Calculated properties

* a single Cu adatom at a B step (with a triangular microfacet), with W in every second site of its edge, of Cu(111): transition-state theory on RPBE with PBEsol's prefactor (remark: the same calculation in r2SCAN+rVV10 missed its lab check on barriers; the added element's arrangement is assumed; only a scale, as the barrier is under 3 kT) adatom jump rate per path on the terrace at 25 °C 3.1e+11 s⁻¹, adatom jump rate per path on the terrace at 100 °C 4.4e+11 s⁻¹, adatom jump rate per path on the terrace at 250 °C 6.8e+11 s⁻¹, adatom jump rate per path on the terrace at 400 °C 8.6e+11 s⁻¹
* single Rh adatom at an A-type step on Rh(111): transition-state theory on RPBE with PBEsol's prefactor (remark: the same calculation in r2SCAN+rVV10 missed its lab check on barriers) adatom jump rate per path on the terrace at 25 °C 6.7e+09 s⁻¹, adatom jump rate per path on the terrace at 100 °C 2.2e+10 s⁻¹, adatom jump rate per path on the terrace at 250 °C 8.3e+10 s⁻¹